Simulation summary

Q: What does DFT (LDA) give for Ga2Ge2Se2S3 (P3m1)?
A: The volume per atom is 19.3 A^3/atom.